First-principles data

When HfSbTe [Immm] is calculated with r²SCAN+rVV10, the average Bader volume per Hf atom is 15.0 Å3, the average Bader volume per Sb atom is 28.6 Å3 and the average Bader volume per Te atom is 31.6 Å3.

When Ca3Al3P [P21/m] is calculated with r2SCAN meta-GGA, the average Bader volume per Ca atom is 15.6 Å3, the average Bader volume per Al atom is 27.7 Å3 and the average Bader volume per P atom is 41.9 Å3.

When YSc3C2Te2 [P3m1] is calculated with r2SCAN meta-GGA, the average Bader volume per Y atom is 14.7 Å3, the average Bader volume per Sc atom is 10.7 Å3, the average Bader volume per C atom is 20.6 Å3 and the average Bader volume per Te atom is 33.2 Å3.

We ran r2SCAN meta-GGA on LaY3Ni8 [R3m] and found that its average Bader volume per La atom is 19.6 Å3, its average Bader volume per Y atom is 14.5 Å3 and its average Bader volume per Ni atom is 15.2 Å3.

When La3AlSn2 [Pnma] is calculated with r2SCAN meta-GGA, the average Bader volume per La atom is 27.8 Å3, the average Bader volume per Al atom is 22.0 Å3 and the average Bader volume per Sn atom is 41.3 Å3.

When Li3CrCl6 [R-3] is calculated with r²SCAN+U, the average Bader volume per Li atom is 3.9 Å3, the average Bader volume per Cr atom is 9.1 Å3 and the average Bader volume per Cl atom is 30.3 Å3.

When Ba3Au5 [Cmcm] is calculated with r2SCAN meta-GGA, the average Bader volume per Ba atom is 27.8 Å3 and the average Bader volume per Au atom is 31.3 Å3.

When Ba2CaSn2Sb4 [C2/m] is calculated with r²SCAN+rVV10, the average Bader volume per Ba atom is 30.1 Å3, the average Bader volume per Ca atom is 15.8 Å3, the average Bader volume per Sn atom is 28.3 Å3 and the average Bader volume per Sb atom is 42.9 Å3.